Calculated properties

crystal  system  theory  remark  Bader atomic charge Q(Kr) [e]  largest single-atom displacement of the glass network [Å]  strain energy of the glass network [eV]
amorphous Y2Si2O7 network  one Kr atom, most favorable site in one cell, center to nearest glass atom 2.58 Å before insertion, shortest contact after insertion 2.79 Å for Kr–O, no thermal motion  r2SCAN+rVV10  a learned potential made the glass  0.00  0.26  0.27
amorphous Ta2O5 network  one Kr atom, most favorable site in one cell, center to nearest glass atom 2.49 Å before insertion, shortest contact after insertion 2.79 Å for Kr–O, no thermal motion  r2SCAN+rVV10  a learned potential made the glass  0.01  0.32  0.26
amorphous TiSi2O6 network  one Kr atom, at one cell's bottleneck, in a ring of 4 Ti, 4 Si and 8 O atoms, centred 1.81 Å from the nearest atom of the undisturbed glass, closest contact Kr to O 2.78 Å, at the transition state  r2SCAN+rVV10  a learned potential made the glass; bonds of the glass change  0.02  1.12  1.40